First-principles data

formula	symmetry	case	theory	remark	result
indium gallium oxide (amorphous, 2 In per 1 Ga)	-	108 O atoms, no defects, quench #5	HSE06 on r2SCAN geometries	such values missed their lab check; a learned potential made the glass	average magnitude of the ¹⁷O quadrupole coupling constant C_Q over all O atoms 3.57 MHz; average absolute ¹⁷O NQCC (C_Q) across the 47 sites bonded to 3 metal cations 5.00 MHz; average absolute ¹⁷O NQCC (C_Q) across the 61 sites bonded to 4 metal cations 2.47 MHz
solid In(Me)3	-	molecular crystal, space group R3	rev-vdW-DF2	this method missed its lab check on differences between like compounds; melting and decomposition are ignored; this method overstates metal-organics' vapor pressures, on average over tenfold; this functional's sublimation energies depend on the pseudopotentials	decimal logarithm of the saturated vapour pressure in Pa at -75 °C -0.6
wurtzite-structured Ga0.67Sc0.33N(0001) thin film with hafnium (0001) top and bottom electrodes shorted together	-	thickness 8 cation planes, ordered alloy with minority-cation zigzag chains, hcp Hf at the film's in-plane lattice, single-domain, layers numbered from the interface with negative bound charge (P pointing away from it)	r2SCAN+rVV10	not checked against measurements; an interface reacted	out-of-plane polar cation–anion displacement δz in cation plane 1 2.85 Å; out-of-plane polar cation–anion displacement δz in cation plane 2 0.62 Å; out-of-plane polar cation–anion displacement δz in cation plane 3 0.57 Å; out-of-plane polar cation–anion displacement δz in cation plane 4 0.58 Å; out-of-plane polar cation–anion displacement δz in cation plane 5 0.59 Å; out-of-plane polar cation–anion displacement δz in cation plane 6 0.62 Å
indium zinc oxide (amorphous, 2 In per 1 Zn)	-	In atom (bonded to 5 O at 2.05 to 2.32 Å), no defects, quench #4	HSE06 on r2SCAN geometries	such values missed their lab check, which had only other elements; a learned potential made the glass	¹¹⁵In quadrupole coupling C_Q (eQV_zz/h) 337 MHz
zinc-blende GaAs	F-43m	Au_Ga defect, charge 0, spin 1, about C3v symmetry, nucleus: As with 3 Ga at 2.43 to 2.46 Å and 1 Au at 2.53 Å, 2.53 Å from the atom with the most spin, mean of 3 alike	HSE06	the ground state is unsure; sensitive to the k-mesh; the isotropic part lacks core polarization; in a test radical the isotropic part was over 25% off the all-electron value	⁷⁵As isotropic hyperfine coupling constant a_iso 64.0 MHz; axial hyperfine interaction parameter b for ⁷⁵As (where A∥ = a + 2b) 44.1 MHz
wurtzite GaN	P63mc	Ru on Ga's site, charge +2, spin 1/2, about Cs symmetry, nucleus: Ga with 4 N at 1.92 to 2.02 Å, 3.24 Å from the atom with the most spin, mean of 2 alike	DD-PBE0 on HSE06 geometries	the isotropic part lacks core polarization	⁶⁹Ga isotropic hyperfine coupling 4.96 MHz; anisotropic part (A∥ − a_iso)/2 of the ⁶⁹Ga hyperfine interaction 1.84 MHz
clean Co(0001) surface	-	surface Co atom (bonded to 9 Co, and to O of the adsorbate; 0.1 Å above the adsorbate-free surface's top heavy atom; one of 2 alike) beside intact adsorbed acetone, adsorption density 1.19 nm⁻²	PBEsol ΔSCF on r2SCAN+rVV10 geometries	its calibration, in a metal, may not carry over; about the mean of a spin-split line	Co 2p3/2 core-level binding energy relative to EF (calibrated against one experimental peak) 778.20 eV
amorphous SiOCN (hydrogen content 11 at.%, cell composition Si40O40N18C10H14)	-	reaction Si-C + H2S → Si-SH + H-C of one molecule with one Si-C bond, typical Si–C bond (1.88 Å), Si coordinated by 2 O + 1 N + 1 C, leaving C coordinated by 4 Si, angles to the bond 105°, 111° and 122°	PBE0-D3(BJ) on r2SCAN+rVV10 geometries	the same calculation in r2SCAN+rVV10 missed its lab check on reaction energies; the glass is a bond-switching model	E(product) − E(empty glass) − E(free molecule) 0.56 eV
bixbyite In2O3	Ia-3	Hf_In-Mg_In associate, charge +1, spin 1/2, on the In site with 6 O at a mean 2.18 Å and the In site with 6 O at a mean 2.19 Å, about C1 symmetry, nucleus: Mg with 6 O at 2.12 to 2.20 Å, part of the defect, 2.18 Å from the atom with the most spin	DD-PBE0 on HSE06 geometries	-	²⁵Mg nuclear quadrupole coupling constant 6.18 MHz; spin density integrated over the atom's Voronoi cell -0.004 electrons
amorphous Si3N4 with 4.3 NH2 and 4.3 NH per nm²	-	etch step (*N)2(*NH)SiF + HF(g) + HF(g) → (*N)(*NH)SiF2 + *NH + HF(g) (HF breaking the Si-N back bond (to *N), with a second HF as the proton's relay), at the Si that starts bonded to F at 1.61, N at 1.70, N at 1.78 and N at 1.82 Å, whose 1.78 Å bond breaks, 1.16 nm² cell	rev-vdW-DF2//r2SCAN+rVV10	not checked against measurements; one patch of a glass that a learned potential made; one site of one small amorphous model; the surface is metastable, as it has a lower form	net energy change from separated reactants to separated products at the best site located -1.90 eV
diamond(111), with one H on each top C atom	-	ordered monolayer of the alkyne C6H10 (C-H* + R-C≡CH → C-CH=CHR*, R = butyl)	optB88-vdW on rev-vdW-DF2 geometries	this kind of calculation missed its lab check	optimal packing density among 3.65, 4.56 and 5.21 (lowest energy per molecule) 5.21 molecules/nm²
4H-SiC	P63mc	F on C's site next to Ge on Si's site, 4H polytype, charge -1, on the C site with 4 Si at 1.88 to 1.90 Å and the Si site with 4 C at 1.88 to 1.89 Å, atom: Ge with 3 C at 1.95 to 2.06 Å and 1 F at 2.48 Å, part of the defect	PBEsol ΔSCF on r2SCAN geometries	such values missed their lab check	Ge 2p core-level shift with respect to Ge_Si in the 0 charge state -0.86 eV
SiHCl3(a) → SiHCl2(a) + Cl(a) on Si-terminated t-MoSi2(112) predosed to a coverage of 6.5 Br atoms/nm²	-	cell cross-section 1.24 nm^2	r2SCAN+rVV10//rev-vdW-DF2	not checked against measurements; the surface itself rearranges; the layer rearranges into a lower form than its reference; the layer rearranges into a higher form than its reference, and a lower one may exist; the layer has a lower arrangement that the search missed	reaction energy with each species adsorbed separately -0.01 eV
indium gallium oxide (amorphous, 3 In per 1 Ga)	-	O atom (bonded to 3 In at 2.06 to 2.14 Å), no defects, quench #8	HSE06 on r2SCAN geometries	such values missed their lab check; a learned potential made the glass	¹⁷O C_Q 5.01 MHz
(111) surface of iridium with 25% of its fcc hollows occupied by oxygen in a 2×2 superstructure	-	N atom (in C4H11NSi; bonded to 2 C and Si, and to Ir of the surface) of reacted SiH3(NEt2) (split into C4H11NSi (on Ir and O), OH (with O from the slab, with no bond to the surface) and H (on Ir)), adsorption density 0.98 nm⁻²	r2SCAN on r2SCAN+rVV10 geometries	other products may be lower	net Bader charge of the nitrogen atom in the ground state -1.32 e; N Bader charge (core-hole state, incl. hole charge) -1.25 e; change in adsorbate Bader electron population from the ground state to the core-hole state (overestimates electron transfer) 0.67
anatase TiO2(101) covered with 10.3 F per nm²	-	reaction Ti(HCOO)4* → Ti vacancy + Ti(HCOO)4(g) at a top Ti atom (originally bonded to 4 O and 2 F), 1.16 nm^2 surface supercell	r2SCAN+rVV10	not checked against measurements	desorption energy of the volatile etch product 3.52 eV